W2Se3O, sheet by DFT (PBEsol) → hole effective mass (harmonic mean over directions) 3.542 mₑ
AsAl2BN4 (#8) by DFT (PBEsol) → hole effective mass (harmonic mean over directions) 0.982 mₑ
rutile TiO2 (P42/mnm), +1.5% biaxial strain in the (001) plane by DFT (LDA) → hole effective mass (harmonic mean over directions) 5.545 mₑ, energy relative to the unstrained structure 5.159 meV/atom, average in-plane normal stress (+ tensile, − compressive) 5.711 GPa; vs lab value: unstrained TiO2 (anatase, I41/amd): hole mass 0.8 m_e
GeSi4C5 (R3m) by SCAN → hole effective mass (harmonic mean over directions) 0.490 mₑ
Al2Ga2P3As (Pm) by DFT (r2SCAN) → hole effective mass (harmonic mean over directions) 0.325 mₑ
YIn2AlO6 (#146), [0001] axis strained uniaxially by -0.8% by AM05 → hole effective mass (harmonic mean over directions) 1.924 mₑ, energy relative to the unstrained structure 0.512 meV/atom, uniaxial stress (tension positive) -1.469 GPa
SnGeSe4 (#82), +1.5% isotropic strain within the (001) plane by DFT (PBE) → hole effective mass (harmonic mean over directions) 0.520 mₑ, energy relative to the unstrained structure 0.382 meV/atom, average in-plane normal stress (+ tensile, − compressive) 0.155 GPa
lithium orthotitanate (#63), sheared by +4.5% between the [001] and [010] axes by DFT (PBEsol) (remark: doubtful) → hole effective mass (harmonic mean over directions) 2.304 mₑ
aluminum tantalate (#115) by DFT (PBEsol) (remark: doubtful) → hole effective mass (harmonic mean over directions) 1.002 mₑ
MgZnSi2N4 (#4), [100] axis strained uniaxially by +1.6% by DFT (PBEsol) (remark: doubtful) → hole effective mass (harmonic mean over directions) 1.273 mₑ
SnTeO4 (#65) by DFT (PBEsol) → hole effective mass (harmonic mean over directions) 0.605 mₑ, Hill-averaged shear modulus GH 65.94 GPa, Young's modulus (Voigt–Reuss–Hill average) 175.4 GPa
SrAl2SnO6 (I-42m) by DFT (r2SCAN) → hole effective mass (harmonic mean over directions) 1.266 mₑ